rhombohedral MgMn₄N₅ (space group R3̄m) by r2SCAN -> shear modulus μ 137 GPa, tensile modulus 336 GPa